* interstitial H in amorphous InGaZnO4 of low density (5.24 g/cm³), charge -1, as a hydroxyl whose O is bonded to Zn at 2.05 Å, In at 2.15 Å, with the next O 2.09 Å from H: r2SCAN (remark: a learned potential made the glass; this method's wavenumbers just missed their lab check) O-H stretching mode frequency (harmonic) 3630 cm⁻¹, oxygen–hydrogen bond length 0.971 Å, QTAIM charge of H 0.59 e